Crystal	Symmetry	System	Method	Remark	Result
hexagonal SnPtMg$_{2}$(0001)	No. 194	4.2 Å slab	r²SCAN	doubtful	work function 2.58 eV
rhombohedral Y$_{2}$GeCl$_{2}$	No. 166	freestanding sheet, 3 ML	r²SCAN	-	electron affinity 4.03 eV